Simulation summary

rubidium mercury cadmium arsenide RbHg2Cd2As3 (Pmmm, No. 47) | r²SCAN+rVV10 | magnetic moment: 0.0 Bohr magnetons per atom
Ge2Se5 (C2/c, No. 15) | r²SCAN+rVV10 | magnetic moment: 0.0 Bohr magnetons per atom
In2TeS5 (P3m1, No. 156) | r²SCAN+rVV10 | magnetic moment: 0.0 Bohr magnetons per atom
Co2NbMoS6 (C2/m) | r²SCAN+rVV10 | magnetic moment: 0.0 Bohr magnetons per atom